Computed values

Crystal, Space group, System, Theory, Remark, Result
tetragonal K2HgSnTe4, "I-42m, No. 121", -, HSEsol, without LO-TO splitting, top zone-centre optical mode 198 cm^-1
triclinic Fe13Si2, "P-1, No. 2", (1-21) surface, r2SCAN, -, E_surf 2.38 J m-2
orthorhombic Ga2GeO5, "Pnnm, No. 58", -, r2SCAN, -, mean atomic volume 12.3 Å³ per atom
monoclinic RbV3O8, "P21/m, No. 11", (001) surface, r2SCAN, -, E_surf 0.20 J m-2